Calculated properties

crystal & system & method & remark & result \\
\hline
a free-standing (001) film of 6 cation layers cut from antipolar orthorhombic (Pbca) HfO2 & indexed on a 10.0 × 5.2 × 5.0 Å cell, bare, doped with 1 Al for Hf and 1 interstitial H per 52 Å² cell, dopants in the second cation layer & r2SCAN on r2SCAN+rVV10 geometries & not checked against measurements; includes a lasting rearrangement of the host; includes a move of the H to the surface & dissolution energy of aluminium from α-alumina and H2O, with monoclinic HfO2 as by-product -0.669 eV per Al; doping-induced change in the vacuum level difference (dopant-side surface minus opposite surface) -1.01 eV \\
freestanding ZrO2 membrane with (101) faces and 6 cation layers, derived from the tetragonal P42/nmc polymorph & hkl referred to a 3.6×3.6×5.2 Å cell, p(1×2) surface cell, clean surfaces, 2 Al substituting Zr and 1 O vacancy per 91 Å², dopants in the topmost cation layer & r2SCAN on r2SCAN+rVV10 geometries & not checked against measurements & Al incorporation energy with corundum as the source and monoclinic ZrO2 as the sink 0.519 eV per Al; doping-induced change in the vacuum level difference (dopant-side surface minus opposite surface) 0.07 eV \\
a free-standing (110) film of 6 cation layers cut from rutile (P42/mnm) TiO2 & 2×1 cell, bare, doped with 1 Al for Ti and 1 F for O per 38 Å² cell, dopants in the outermost cation layer & one-shot HSE06 on r2SCAN+rVV10 orbitals and geometries & not checked against measurements & solution energy (taking up corundum and HF and giving off rutile TiO2 and H2O) -0.392 eV per Al \\